First-principles data

Calculations on La3CoAl3Si2(10-10) surface (P-62m, #189) (thickness t = 12.2 Å) with DFT (LDA) yield an average DOS within approximately ±0.2 eV of the Fermi level of 0.582 states/eV per atom.
Calculations on phosphorus replacing nitrogen (PN) in Sr4N2BrI (R-3m, #166) (substitution level 1/8) with rev-vdW-DF2 (remark: doubtful: it includes the strain energy of another functional's geometry) yield a substitutional energy of -0.2 eV.
With DFT-PBEsol, we obtain for Lu2SeS (P4/mmm, #123) a bulk modulus B_0 of 102 GPa.
With DFT-HSE06, we obtain for ThPbBr6 (P-31c, #163) a calculated E_gap of 4.0 eV.
In experiments on PdSe2 (Pbca), the electron affinity is 4.35 eV (nanostructure, 10.5 nm thick nanosheet). With DFT-r2SCAN, we obtain for the (001) surface of PdSe2 (Pa-3) (6.2 Å film) a CBM depth below vacuum of 5.2 eV.
Calculations on Ca4PdAu2Ag (R-3m) with PET-OMat-S (machine-learned potential) yield an average volume per atom of 24 Å³ per atom.
With DFT-HSE06, we obtain for Si4C3Sn (Cm, #8) a calculated E_gap of 0.0 eV.
With DFT-PBEsol, we obtain for AuAsTe(010) surface (Cm, #8) (thickness t = 4.0 Å) an average DOS within approximately ±0.2 eV of the Fermi level of 0.468 states/eV per atom.
Calculations on La2Ru3Fe (R-3m, #166) with OFR2 yield an average DOS within approximately ±0.4 eV of the Fermi level of 1.052 states/eV per atom, a spin polarization around the Fermi energy of -16.88 % and a max. atomic spin moment m_s of 2.496 μ_B.
With MACE-MPA-0+D3(BJ) (machine-learned potential), we obtain for a neutral Cl interstitial in La2PbCl2 (P-3m1) (30-atom cell, from the pure elements) a defect formation enthalpy ΔH_f of -2.5 eV.
With DFT-PBEsol, we obtain for Au5Sn2Sb2 (C2/m, #12) an average volume per atom of 23 Å³ per atom.
With DFT-PBEsol, we obtain for a neutral magnesium vacancy (VMg) in MgSc4Cu5 (P4/mmm, #123) (40 atoms per supercell) an average DOS within approximately ±0.4 eV of the Fermi level of 0.782 states/eV per atom.
With r²SCAN+rVV10, we obtain for Ti2CoGa(110) surface (P4/mmm, #123) (thickness t = 7.8 Å) a work function Φ of 4.3 eV.
Calculations on a (010)-oriented film of La6AgIn5 (thickness ≈ 8 Å, indexed as {110} in the underlying cubic cell, Ga substituted for the outermost In) with DFT-r2SCAN yield a work function Φ of 3.3 eV.
Calculations on CaRh2B2(010) surface (Fddd, #70) (thickness t = 9.2 Å) with DFT (LDA) yield a work function Φ of 4.5 eV.
With SOGGA, we obtain for a (110)-oriented film of TaPt (~9 Å thick ({11-22} of the parent hexagonal lattice), outermost Pt replaced by Ni) an average DOS within approximately ±0.2 eV of the Fermi level of 0.840 states/eV per atom.
With MACE-MPA-0 (machine-learned potential), we obtain for Zr3GeSi (Cmmm, #65) a ΔH_f of -0.9 eV per atom.
With DFT-r2SCAN, we obtain for germanium replacing cadmium (GeCd) in zinc-blende CdTe (F-43m, #216) (substitution level 1/16) a lattice parameter a of 6.577 Å, an average of the 4 shortest interatomic distances from the doping site of 2.898 Å and a relative variation of the volume per atom of 0.636 %.
Calculations on LaPdSb2(100) surface (P4/nmm, #129) (thickness t = 9.0 Å) with DFT-PBEsol yield an avg. NN distance r_NN of 2.812 Å, a vertical distance between the film's topmost and bottommost nuclei of 7.406 Å and a min. internuclear distance of 2.611 Å.
With DFT-PBEsol, we obtain for the (10-10) surface of Mg2Ga (P-62m) (20.1 Å film) a work function Φ of 3.9 eV.
With PBEsol+DMFT, we obtain for Ru3PtAl4 (R-3m, #166) a calculated E_gap of 0.0 eV.
With r²SCAN+D3(BJ)-ATM, we obtain for mercury replacing gallium (HgGa) (next to 1 As and 3 P) in Ga3P2As (P6_3mc, #186) (substitution level 1/24) (remark: doubtful: the moment doesn't fit the electron count, so bands are partly filled on this k-mesh) a cell spin magnetic moment of 0.520 μ_B and a max. atomic spin moment m_s of 0.069 μ_B.
Calculations on Zr2Cu2P3 (P-1, #2) with MS-PBEl yield an average DOS within approximately ±0.4 eV of the Fermi level of 0.351 states/eV per atom.
With DFT-HSE06, we obtain for TiZn6(0001) surface (R-3m, #166) (thickness t = 6.9 Å) a work function Φ of 3.9 eV.
Calculations on RbCl3 (R-3m, #166) with r²SCAN+D3(BJ)-ATM yield a calculated largest E_g near the Fermi energy of 2.856 eV and a calculated HOMO-LUMO gap of 2.856 eV.
With DFT-HSE06, we obtain for BaGaAl(100) surface (P4/nmm, #129) (thickness t = 6.7 Å) a work function Φ of 2.9 eV.
Calculations on iridium replacing cobalt (IrCo) in Sc3CoAl5 (Amm2, #38) (substitution level 1/4) with DFT-PBEsol yield a substitutional energy of -1.1 eV.
Calculations on W2Mo4C5Si (P3m1, #156) with DFT (LDA) (remark: doubtful: it includes the strain energy of another functional's geometry) yield a ΔH_f of -0.2 eV per atom.
With DFT (LDA), we obtain for a (010)-oriented film of Mg2CuNiGe2 (~12 Å thick ({001} of the parent tetragonal lattice)) an average DOS within approximately ±0.2 eV of the Fermi level of 0.511 states/eV per atom.
With DFT-r2SCAN, we obtain for Ag2H2F5 (Immm, #71) an average volume per atom of 13 Å³ per atom.
Calculations on LaPtBi (P6_3mc, #186) with MACE-MPA-0 (machine-learned potential) yield a Hill-averaged shear modulus G_H of 20.16 GPa, a Hill Young's modulus E_H of 54.68 GPa, an elastic stiffness constant C11 of 92.32 GPa, an elastic stiffness constant C12 of 67.01 GPa, an elastic stiffness constant C13 of 50.89 GPa and an elastic stiffness constant C33 of 66.96 GPa.
Calculations on a nanosheet of Hf3Zr2S6Te4 (Cm, #8) (2-layer slab) with rVV10 yield a work function Φ of 5.1 eV.